1. Al4Fe2IrRh (P4/mmm): PBEsol density 8.610 g/cm³, mean distance to the nearest neighbour 2.524 Å, lattice constant a 4.125 Å, lattice constant c 5.833 Å, mean distance from the Al site to its 8 nearest neighbours 2.526 Å
2. SeTeZr (P-3m1): r²SCAN+rVV10 density 5.813 g/cm³, mean distance to the nearest neighbour 2.782 Å, lattice constant a 3.887 Å, lattice constant c 26.00 Å, mean distance from the Zr site to its 6 nearest neighbours 2.801 Å